HSEsol gives a CuPt-ordered Ga₀.₅Al₀.₅As(112̄0) slab in #160 (8.1 Å thick film) an electron affinity (EA) of 3.92 eV.
LAK predicts that the (110) surface of Pb2SSe in P4mm (18.4 Å film) has an ionization potential of 4.49 eV.
PBE predicts that a HfO₂(100) slab in #29 (5.2 Å thick film) (remark: doubtful: it includes the strain energy of another functional's geometry) has a surface formation energy of 1.13 J/m^2.
PET-MAD-S 1.6 (machine-learned potential) predicts that a neutral missing Ir atom (v(Ir)) (next to 1 Al, 4 Be and 3 Ga) in ordered BeIr₂Ga₀.₅Al₀.₅ in #166 (32-atom supercell, referenced to the pure elements) has a formation energy of 1.72 eV.
PBEsol gives S substituting for P in NbP in Fdd2 (under +0.75% of biaxial strain in the (110) plane, 10% S) a calculated HOMO-LUMO energy gap ΔEHL of 0.000 eV.
MACE-MPA-0 (machine-learned potential) gives the (11-20) surface of NaLi5P2 in P3m1 (8.6 Å film) a surface formation energy of 0.56 J/m^2.
PBE gives a RuIrCo(100) slab in #44 (5.4 Å thick film) a vacuum work function of 4.74 eV.
PBE gives Cr at the W position (Cr(W)) (next to 4 Mo and 4 W) in W₃Mo₄ in #160 (1 in every 12 substituted) (remark: doubtful: it includes the strain energy of another functional's geometry) an energy of substitution of 0.34 eV.